Computed values

crystal; symmetry; case; functional; D(E) averaged from about 0.4 eV below to about 0.4 eV above EF [states/eV per atom]; spin polarization near the Fermi level [%]; largest atomic spin magnetic moment [μB]
hexagonal Fe2SnSi; #187; at 6 GPa; DFT (PBEsol); 0.894; -59.55; 1.114